First-principles data

GaSiO3 (P-31m), neutral V_Si by r2SCAN → vacancy-induced change in total magnetic moment 3.95 μ_B
Ca3Pt3Ga (Cmcm) by r2SCAN → bulk modulus B0 78 GPa
L12 ScIn3, (110) face by r2SCAN → electron work function 3.99 eV
NpRuGa2 (Cmcm), (112) face by r2SCAN (remark: on (112), O next to Np, H to Ru) → dissociative chemisorption energy of H2O with fragments on neighbouring sites at the r²SCAN level -1.34 eV